DFT (PBEsol) gives CrNb$_2$Hf$_2$N$_5$ (R3m) (remark: doubtful) a spin polarisation in the vicinity of the Fermi level of -11.71 %.
Experiment gives unstrained Co2SiO4 (orthorhombic, Pnma) an ordered moment of 3.3 μB (for Co, 4.2 K). DFT (PBE) predicts that Co2SiO4 (Fd-3m) (+1.5% biaxial strain in the (001) plane) has a spin polarisation in the vicinity of the Fermi level of -99.53 %, a max. atomic spin moment m$_s$ of 2.544 μ_B and an energy difference ΔE with respect to the unstrained lattice of 4.181 meV atom⁻¹.
DFT (PBE) gives PdCo$_4$Fe$_5$ (P4/mmm) a spin polarisation in the vicinity of the Fermi level of -58.17 % and a max. atomic spin moment m$_s$ of 2.891 μ_B.
WC gives LiCo$_4$PBi$_2$ (P4/mmm) a spin polarisation in the vicinity of the Fermi level of -44.88 % and a max. atomic spin moment m$_s$ of 0.341 μ_B.
revTPSS predicts that PtFe$_3$SeTe$_3$ (P3m1) has a spin polarisation in the vicinity of the Fermi level of -24.27 % and a max. atomic spin moment m$_s$ of 1.878 μ_B.
optB88-vdW gives a sheet of FeBr2 a spin polarisation in the vicinity of the Fermi level of -100 % and a max. atomic spin moment m$_s$ of 3.461 μ_B.
DFT (PBEsol) predicts that BaCaMn2Bi4 (P4mm) (-2% biaxial strain in the (100) plane) (remark: not the ground state) has a spin polarisation in the vicinity of the Fermi level of -12.47 %, a max. atomic spin moment m$_s$ of 3.601 μ_B, an energy difference ΔE with respect to the unstrained lattice of 4.989 meV atom⁻¹ and a mean in-plane stress (negative in compression) of -1.371 GPa.
DFT (PBEsol) gives Ni$_6$PtMn (Fm$\bar{3}$m) (uniaxially strained by +2.25% along [001]) (remark: doubtful) a spin polarisation in the vicinity of the Fermi level of -47.89 %.